DFT results

Compound; Space group; Case; Theory; Result
cubic Ge5C3; P-43m, #215; -; r2SCAN; volume per atom 14.4 A^3/atom
monoclinic ordered VNbS2.5Se1.5; Pm, #6; AFM, alternating (001) planes; r2SCAN+D3(BJ); net magnetic moment μ 0.01 μ_B/atom